First-principles data

B3LYP-D4/C-PCM with no outer waters run on aqueous [Cu(C6H5O7)(H2O)]²⁻, roughly tetrahedral, singlet, ligand bound by 1 alcohol OH and 2 carboxyl O, protonated at coordinated alcohol O; ligand, in any protonation state: citrate finished: bond distance from copper to the nearest carboxyl oxygen of the ligand = 2.052 Å, longest Cu–O(carboxyl) bond length = 2.189 Å, bond length from Cu to the ligand's alcohol OH = 2.269 Å, Cu–OH2 bond length = 2.016 Å
B3LYP-D4/C-PCM with no outer waters run on Cu(C10H12N2O8)²⁻ (aq), distorted octahedral, doublet, ligand bound by 2 amine N and 4 carboxyl O; ligand, in any protonation state: ethylenediaminetetraacetate finished: bond distance from copper to the nearest carboxyl oxygen of the ligand = 1.963 Å, longest Cu–O(carboxyl) bond length = 2.156 Å, bond length d(Cu–N) to the amine donor = 2.273 Å